Ga3Al3InP4Sb3 (Cm) / r²SCAN+rVV10 / ΔEf -0.4 eV/atom
φ-In2Ag (I4/mcm), biaxial ε∥ = -1.5%, (110) plane / HISS / density of electronic states g(E) within roughly 0.2 eV on either side of the Fermi level 0.291 states/eV per atom / elastic strain energy 0.710 meV/atom / mean in-plane normal stress in the tension-positive convention -0.682 GPa